At the rev-vdW-DF2 level, SiH3N(CH3)2(ads) → SiH2N(CH3)2(ads) + H(ads) on Si-terminated NiSi2(111), CO-precovered at 7.8 nm⁻² (surface cell area 1.15 nm²) (remark: this method missed its lab check on clean surfaces' barriers; the layer has a lower arrangement that the search missed; the layer is metastable; any barrier to entering the layer is left out) shows an E_TS − E(gas-phase reactant) of 0.15 eV. At the PW6B95-D3(BJ)//ωB97X-D3(BJ) level, the gas-phase protolysis Ir(MeCp)(chd) + HBr → Ir(chd)Br + MeCpH (MeCpH: 1-methylcyclopentadiene, chd: 1,3-cyclohexadiene) (remark: the same calculation in ωB97M-V missed its lab check on transition metals' reaction enthalpies) shows a Δ_rH(298 K) of 85.7 kJ mol⁻¹. According to LDA, a heterobilayer of antiparallel GaSe-type AlS stacked on HfS2 in the AbC BaaB configuration (atomic planes listed from the bottom, A/B/C for anions, layers strained to share one in-plane unit cell) (remark: not checked against measurements) has an energy relative to AbC AccA stacking of 19.03 meV per unit cell, a vertical distance between the nearest atomic planes of adjacent layers of 3.024 Å, a potential step ΔV (upper minus lower vacuum) of 16.7 mV, a wavenumber of the rigid-layer shear mode of 13.3 cm-1 and an interlayer breathing mode of rigid layers of 35.4 cm-1. At the r2SCAN-D4/SMD//B3LYP-D4 level, the aqueous reaction HOCl + SiH3(GeH3) → HCl + SiH3(OGeH3) (undissociated molecules at 1 mol/L in pure water, no explicit solvent) (remark: checked against only a few measurements) shows a Gibbs free energy of reaction at 25 °C of -334.8 kJ mol⁻¹. At the r2SCAN level, Ti diffusion along the Σ5 (310)[001] symmetric tilt grain boundary in fcc Ir (remark: this method missed its lab check; may depend on the cell's width) shows a barrier to titanium migration by an interstitial or interstitialcy mechanism along [1-30] of 1.03 eV. According to rev-vdW-DF2, an ordered monolayer of the amine C6H7N (R-NH2 → RNH2*, R = phenyl) on bare rutile GeO2(110) (2.8 molecules per nm², 1 per cell) (remark: sensitive to the slab's thickness) has a mean molecule–substrate bond count of 1 per molecule and a N(molecule)–Ge(surface) bond length of 2.13 Å. At the r2SCAN level, a Zn atom (bonded to 4 O; 3.37 Å from the defect) at interstitial H (charge -1; as H on metal; nearest metals In at 1.8 Å, Zn at 1.8 Å, Zn at 2.8 Å, Zn at 2.9 Å and Zn at 3.0 Å) in a-InZnO (In:Zn = 1:5) (remark: not checked against measurements; a learned potential made the glass; usually not the lowest form at this charge; without the cell's charged background, about 0.2 eV higher per unit of positive charge; with the core hole its sign may differ) shows a Zn 1s binding energy shift without final-state effects, relative to the Zn average in the defect-free film of -0.29 eV and an initial-state Zn 1s core-level binding energy shift relative to the same atom in the defect-free structure of -0.16 eV. According to PBE0-D3(BJ)//ωB97X-D3(BJ), the pre-reaction complex of the gas-phase ligand exchange ScCl3 + GeH4 → ScHCl2 + GeH3Cl (S = 0) (remark: not checked against measurements) has an enthalpy at 298 K with respect to the infinitely separated reactants of -41.6 kJ mol⁻¹. According to optB88-vdW//rev-vdW-DF2, the reaction Mo(PhMe)2* → Mo(PhMe)* + PhMe* on Mo(110) precovered with 9.1 NH per nm² (surface cell area 1.75 nm²) (remark: the same calculation in rev-vdW-DF2 missed its lab check on clean surfaces' barriers; the layer has a lower arrangement that the search missed; the path may rise further; only an estimate, as no saddle converged) has a barrier height from the adsorbed reactant to the transition state of 0.63 eV. At the transition-state theory with Eckart tunneling on ωB97M-V//ωB97X-D3(BJ) level, the gas-phase silylation Ti(N(CH3)2)2Cl2 + Si2H6 → Ti(N(CH3)2)2(SiH3)Cl + SiH3Cl (remark: not checked against measurements) shows a log10 of the bimolecular rate constant in cm³/(molecule·s) at 100 °C (high-pressure limit) of -39.5, a log10 of the bimolecular rate constant in cm³/(molecule·s) at 200 °C (high-pressure limit) of -34.6, a log10 of the bimolecular rate constant in cm³/(molecule·s) at 300 °C (high-pressure limit) of -31.3 and a log10 of the bimolecular rate constant in cm³/(molecule·s) at 400 °C (high-pressure limit) of -29.0. According to HSE06-D3(BJ)//r2SCAN+rVV10, the etch step (*O)3Si(OSi(CH3)3) + HF(g) + NH3(g) → (*O)3SiF + NH3(g) + Si(CH3)3(OH)(g) (HF replacing OSi(CH3)3, with NH3 as the proton's relay) on a-SiO2 with 2.1 OSiMe3/nm² and 2.1 OH/nm² (initial d(Si-O) = 1.59, 1.61, 1.65, 1.65 Å at the reacting Si, 1.59 Å bond broken, cell area 1.45 nm²) (remark: one patch of a glass that a learned potential made; one site of one small amorphous model) has a calculated energy gap E_g of the thin slab with its surface states prior to the reaction of 6.50 eV, a vacuum-referenced highest occupied eigenvalue of the slab prior to the step of -7.68 eV, an energy of the lowest unoccupied state of the initial slab, referenced to vacuum of -1.18 eV, a calculated HOMO–LUMO gap of the thin slab after the step (including surface states, any gaseous product removed) of 6.56 eV, a slab HOMO energy vs. vacuum after reaction, with any gas-phase product removed of -7.84 eV and a vacuum-aligned lowest unoccupied level of the product slab, free of gaseous products of -1.29 eV. According to HSE06, Pt_{Ba} in tetragonal BaTiO3 [P4mm, tetragonal] (remark: the perfect host is probably unstable at 0 K) has a shortest Pt–O separation, defect charge 0 of 2.02 Å and an off-centre displacement of the Pt atom at charge 0 of 1.60 Å. According to harmonic transition-state theory on RPBE//rev-vdW-DF2, the reaction HCOOH* → COOH* + H* on Rh(211) precovered with 1.7 (EtCp) per nm² (1.78 nm² cell) (remark: any barrier to entering the layer is left out) has a log10 of the probability of reaction per impinging gas molecule at 300 °C, provided the layer does not block it of -3.1. At the r2SCAN level, an ordered alloy with S substituting for 1 of 16 Ge atoms in Ge [Fd-3m, cubic] (charge-neutral Ge15S cell with R3m symmetry, under [111] uniaxial tensile stress, remaining stresses zero) shows a true stress at 1% tensile strain of 0.98 GPa, a true stress at 2.5% tensile strain of 2.17 GPa, a true stress at 5% tensile strain of 4.14 GPa, a true stress at 7.5% tensile strain of 6.02 GPa, a true stress at 10% tensile strain of 7.66 GPa and a true stress at 12.5% tensile strain of 9.02 GPa. At the TASK level, a near-interface Ga dangling bond (three N neighbours) with an extra S, Si3N4 on polar-face GaN (at a depth of 0.6 Å in GaN, measured from interface 1 between its Ga face (0001) and Si3N4) (remark: one site in one model; the glass itself may hold the carrier; a lower structure may be missing; the passivant also bonds to other atoms; its rebonding leaves an atom further out short of a bond; the same calculation in HSE06 missed its lab check) shows a (+2/+1) charge transition level above the VBM of GaN of 0.29 eV. According to binary-encounter-Bethe (BEB) theory on G0W0 levels//ωB97X-D3(BJ), gaseous GaMeEt (name: ethyl(methyl)gallium) (remark: not checked against measurements) has a 8 eV total electron ionisation (EI) cross-section of 0.173 Å², a 10 eV total electron ionisation (EI) cross-section of 0.590 Å², a 12 eV total electron ionisation (EI) cross-section of 1.16 Å², a 15 eV total electron ionisation (EI) cross-section of 2.55 Å², a 20 eV total electron ionisation (EI) cross-section of 5.57 Å² and a 30 eV total electron ionisation (EI) cross-section of 9.60 Å². At the DD-r2SCAN level, Fe_{i} in baddeleyite-type HfO2 (spin state with total moment 3 μB for defect charge +3 and 4 μB for defect charge +2) (remark: a lower electronic state was found; the host also self-traps holes; such values missed their lab check) shows a vertical photoluminescence energy for hole capture at charge +2 of 0.74 eV and a vertical photoionisation energy for hole release from charge state +3 of 3.54 eV. According to r2SCAN, an O atom (bonded to 2 In and 1 Ga; 3.07 Å from the defect) at an O vacancy with one H 3.5 Å away (charge -1; as H on metal; the missing O was bonded to 2 In and 1 Zn; the metals nearest to the vacant site are In at 1.6 Å, Zn at 1.7 Å, Zn at 1.8 Å, In at 3.6 Å and Zn at 4.0 Å) in amorphous InGaZnO_x (In/Ga/Zn molar ratio 2/1/2) (remark: not checked against measurements; a learned potential made the glass; metals trap two of the electrons, and in HSE06 such forms are almost never as stable as charge +1; without the cell's charged background, about 0.2 eV higher per unit of positive charge; with the core hole its sign may differ) has an O 1s binding energy shift without final-state effects, relative to the O average in the defect-free film of 0.08 eV and an initial-state O 1s core-level binding energy shift relative to the same atom in the defect-free structure of 0.07 eV. At the PBEsol on r2SCAN geometries level, Rh hopping between interstitial positions in WSi2 (tungsten silicide) [I4/mmm, tetragonal] (remark: not checked against measurements; may not be converged with the cell's size) shows a dissolution energy of Rh at the rate-limiting saddle point (reference: bulk rhodium) of 7.32 eV. According to HSE06, interstitial O near the interface of HfO2 on GaN(0001) (0.3 Å into the GaN from interface 1, the Ga face, (0001), of GaN against HfO2, bonded to 1 Ga + 1 N at charge 0, bonded to 1 Ga + 2 Hf at charge -2) (remark: one site in one model; the defect moves or rebonds away from this site; its depth differs with its charge; this method missed its lab check) has a (0/-2) charge transition level above the VBM of GaN of 1.20 eV, an E_CBM(GaN) − ε(0/-2) of 2.01 eV, an E(0/-2) − E_V, with E_V of amorphous HfO2 of 2.25 eV and a trap level (0/-2) below E_C of a-HfO2 of 3.30 eV. According to r2SCAN on HSE06 geometries, the Cl_{O}-O_{i} associate in α-Al2O3 (charge 0, spin 1/2, about C1 symmetry, nucleus: Al with 7 O at 1.86 to 2.17 Å, 1.86 Å from the atom with the most spin) (remark: this charge is never the stable one; the isotropic part lacks core polarization) has an isotropic component of the aluminum-27 hyperfine interaction of -27.8 MHz and an axial part b of the aluminum-27 hyperfine interaction (A∥ = A_iso + 2b) of 0.70 MHz. At the PBEsol level, anatase TiO2 with 4 Zn for Ti and 8 Ta for Ti in 12 formula units (lowest arrangement found, stress-free, space group P-1, the ideal anatase cell's axes a ≤ b, single domain at 0 K and fixed strain) (remark: the same calculation in r2SCAN+rVV10 missed its lab check) shows a mean static dielectric constant ε_0 of 21.6, a static dielectric constant along a of 19.7, a static dielectric constant along b of 26.7 and a static permittivity ε_c of 18.5. According to LAK on r2SCAN geometries, ZnSe (F-43m) with Ga replacing 3.12% of the Zn atoms (6.9×10²⁰ cm⁻³) (neutral dopants in a periodic supercell, undoped r2SCAN lattice parameters, without SOC) (remark: not checked against measurements; its carriers are neither clearly free nor bound) has a mean energy of the minority-spin Ga s level in the conduction band (above the valence band edge) of 2.99 eV, a bottom of the minority-spin Ga s level in the conduction band (above the valence band edge) of 2.88 eV, a top of the minority-spin Ga s level in the conduction band (above the valence band edge) of 3.05 eV, a filling of the minority-spin Ga s level in the conduction band of 0.0 % and a share on Ga of the minority-spin Ga s level in the conduction band of 36 %. According to r2SCAN with half a core hole, an O atom (neighbours Ga at 1.90 Å (which has 4 O), Ga at 1.92 Å (4 O), Zn at 1.98 Å (4 O), In at 2.39 Å (6 O)) in a-InGaZnO4 (cooling rate 3 K/ps) (no defects, quench #8, broadening = 1 eV, energy calibrated to expt. ZnO peak) (remark: not checked against measurements; a learned potential made the glass) has an absolute height of the 1st of 3 peaks in the oxygen K-edge absorption spectrum of 1.17 Mb, an oxygen K-edge photoabsorption cross section at peak 2 of 3 of 1.23 Mb and a σ_peak (O K-edge XAS, peak 3 of 3) of 1.31 Mb. At the HSE06 level, the Be_{Al}-Zr_{Al} associate in wurtzite AlN (energetically preferred configuration in each charge state) (remark: not checked against measurements) shows a ΔE_f (q = +1, E_F = E_VBM) at a hydrostatic volume change ΔV/V_0 = -1.5% of 130 meV, a ΔE_f (q = +1, E_F = E_VBM) at a hydrostatic volume change ΔV/V_0 = +1.5% of -131 meV, an E_form(ε_biax = -2%) − E_form(ε_biax = 0), (001) plane, q = +1, E_F = E_V of 91 meV, an E_form(ε_biax = +2%) − E_form(ε_biax = 0), (001) plane, q = +1, E_F = E_V of -118 meV, a change in defect formation energy at -1% strain under uniaxial stress along [100] for charge state +1, most favorable orientation, Fermi level at the VBM of 10 meV and a change in defect formation energy at +1% strain under uniaxial stress along [100] for charge state +1, most favorable orientation, Fermi level at the VBM of -21 meV. According to LDA on r2SCAN+rVV10 geometries, a short-circuited Pt(111)/Hf0.5Zr0.5O2(111)/Pt(111) capacitor with the film in the ferroelectric Pca2_1 phase (6 cation planes thick, ordered alloy, fcc Pt strained to fit the film, abrupt single-domain model, polarization counted from cubic fluorite, with 1 O added for each outermost cation at its top interface) (remark: not checked against measurements; an electrode reconstructed; such voltages were far off in lab checks, mostly with the wrong sign) has a built-in voltage V_bi (top minus bottom electron barrier, D = 0) of 0.60 V. According to r2SCAN, Ni substituting for Al at the coincidence interface of Al-terminated θ-CuAl2(001) with O-terminated α-quartz SiO2(0001) (substituting on the most open Al site, one solute atom per 1.08 nm², matched at 3:5 surface cells, rotated by 15°, SiO2 strained by 3.5% and -0.4%) (remark: not checked against measurements; an idealized interface, with no sites tried inside the SiO2; the partner has distorted; may depend strongly on the coverage) has a solute binding energy relative to a substitutional site in bulk CuAl2, negative if bound of 0.10 eV. According to r2SCAN, an In atom (bonded to 5 O; 3.12 Å from the defect) at an O vacancy holding one H (charge -1; as H on metal; the missing O was bonded to 2 In and 2 Zn; nearest metals In at 1.9 Å, Zn at 2.1 Å, Zn at 2.1 Å, In at 2.2 Å and Zn at 3.5 Å) in a-InZnO (In:Zn = 1:2) (remark: not checked against measurements; a learned potential made the glass; it may ionize in a larger cell; metals trap two of the electrons, and in HSE06 such forms are almost never as stable as charge +1; without the cell's charged background, about 0.2 eV higher per unit of positive charge; with the core hole its sign may differ) has an In 1s binding energy shift without final-state effects, relative to the In average in the defect-free film of 0.22 eV and an initial-state In 1s core-level binding energy shift relative to the same atom in the defect-free structure of 0.07 eV. At the r2SCAN+rVV10 level, the reaction Si-N + HCl → Si-Cl + H-N of one molecule with one Si-N bond in Hf2Si2O5N2 with an amorphous structure (at the transition state, for one typical 1.72 Å Si–N bond, with the attacked Si bonded to 2 O and 2 N and the leaving N to 3 Si at 109° and 128° to the bond) (remark: a learned potential made the glass; other bonds change too; the attacked bond doesn't fully break) shows an imaginary wavenumber ν̃‡ with the spectator glass atoms fixed of 539 cm-1, a Si(attacked)–N(leaving) distance of 1.79 Å, a Si···Cl separation of the attacked centre and the guest molecule's Cl of 2.72 Å, a Cl–H distance (Cl from the molecule, H the transferred atom) of 1.47 Å and a distance between the leaving-group nitrogen and the transferring hydrogen of 1.51 Å. According to r2SCAN+rVV10, the etch step (*N)2(*NH)Hf(NH2) + HCl(g) → (*N)2(*NH)HfCl + NH3(g) (HCl replacing NH2; Hf in place of the reacting Si atom; the site also has a dative bond to *NH) on β-Si3N4(0001) slab capped with 6.0 NH2/nm² and 6.0 NH/nm² (1.50 nm² surface cell) (remark: not checked against measurements) has an energy of reaction for infinitely separated reactants and products of -1.45 eV, an energy of the adsorbed products relative to the separated reactants of -1.87 eV and an E_des of the gaseous product of 0.42 eV. At the rev-vdW-DF2 level, Hf(N(CH3)2)4 adsorbed on Si-terminated HfSi(210) (axes b < c < a) (remark: this method missed its lab check on binding energies) shows a Gibbs free energy change on adsorption (harmonic) at 200 °C and 10 Pa of -0.82 eV, a Gibbs free energy change on adsorption (harmonic) at 300 °C and 10 Pa of -0.42 eV and a Gibbs free energy change on adsorption (harmonic) at 400 °C and 10 Pa of -0.02 eV. According to rev-vdW-DF2//r2SCAN+rVV10, the etch step (*Sb)2(*SbF)GaF → the surface without it + GaF(g) (GaF leaving; once the site has reacted with 1 F2) on bare GaSb(110) (1.58 nm² cell) (remark: not checked against measurements) has a reaction energy including product desorption of 1.23 eV and an energy to desorb the gaseous product of 0.70 eV.